DFT results

Task: estimate the r2SCAN+rVV10 result for LaVP2 (Cmm2) (remark: the magnetic order is undecided).
Answer: maximum magnetic moment on an individual atom 1.06 μB, μ0M 0.00 T, absolute value of the spin polarization at EF 0.00 % and energy by which FM order is favored over the best competing order -2 meV per magnetic atom

Q: What does r2SCAN give for Ti2Zn3Si (Pmma)?
A: The ΔHf is -0.3 eV/atom.

Task: estimate the r2SCAN+rVV10 result for In3AsS6 (Cm, monoclinic).
Answer: volume 23 A^3/atom

Q: What does r2SCAN give for Ba2Sb2Te5 (P21/c, monoclinic)?
A: The volume is 38 A^3/atom.

Task: estimate the r2SCAN+U result for Mg12Cd2Zn4Ni3O21 (Cm).
Answer: bulk modulus B0 174 GPa

Task: estimate the HSE06 result for LiFePO4 (Pnma).
Answer: computed smallest direct band-gap energy Eg,dir 4.19 eV, mass density 3.60 g cm⁻³ and formation energy ΔEcp relative to the most competing phases -7 meV per atom
In the lab, it shows a density of 3.6 g/cm³ (olivine, theoretical (X-ray) density).

Task: estimate the r2SCAN+U+rVV10 result for BiCoGaO6 (P321).
Answer: ΔHf -1.2 eV/atom

Task: estimate the r2SCAN+rVV10 result for CoGeS4 (P1) (remark: the magnetic order is undecided).
Answer: maximum magnetic moment on an individual atom 2.04 μB, μ0M 0.05 T, absolute value of the spin polarization at EF 99 % and energy by which FM order is favored over the best competing order -2 meV per magnetic atom

Task: estimate the r2SCAN+rVV10 result for the Cd2SbAs (001) surface (Pca21, orthorhombic).
Answer: surface energy per unit area 0.6 J m⁻²

Q: What does r2SCAN give for CoTi2Zr (P4/mmm, tetragonal) (remark: the magnetic order is undecided)?
A: The maximum magnetic moment on an individual atom is 1.40 μB, the μ0M is 0.17 T, the absolute value of the spin polarization at EF is 5 % and the energy by which FM order is favored over the best competing order is 3 meV per magnetic atom.

Task: estimate the r2SCANh result for Pb5Ta4O15 (P-3m1).
Answer: computed band gap 4.0 eV

Task: estimate the r2SCAN+rVV10 result for the (211) surface of MgAl2Se4 (I-4).
Answer: surface energy per unit area 0.8 J m⁻²